splitting of surface-bound CH3OH into surface-bound CH3O and H on the molybdenum (110) surface already carrying 2.3 cyclopentadienyl ligands per square nanometer, cell cross-section 1.75 nm^2 by rev-vdW-DF2 (remark: this method missed its lab check on clean surfaces' barriers; the barrier may be too high, as the path starts above the reactants' lowest state) => ETS − EIS, with the adsorbed reactant as initial state 0.40 eV, reverse activation barrier from the separately adsorbed products 1.93 eV
CCHCHCC(a) → CCHCHC(a) + C(a) on the ruthenium (10-11) surface by r²SCAN+rVV10//rev-vdW-DF2 (remark: the same calculation in rev-vdW-DF2 missed its lab check) => ETS − EIS, with the adsorbed reactant as initial state 0.71 eV
the reaction cyclo[CH2CH2CH2CH2CH2CH2CHCH]* → cyclo[CH2CH2CH2CHCH2CH2CHCH]* + H* on Ir(111) by optB88-vdW//rev-vdW-DF2 (remark: the same calculation in rev-vdW-DF2 missed its lab check) => ETS − EIS, with the adsorbed reactant as initial state 0.99 eV, Ea,app (from the gas-phase reactant) -0.70 eV
the reaction CCHCHCHC* → CCHCHCC* + H* on Rh(211) by optB88-vdW//rev-vdW-DF2 (remark: the same calculation in rev-vdW-DF2 missed its lab check) => ETS − EIS, with the adsorbed reactant as initial state 1.15 eV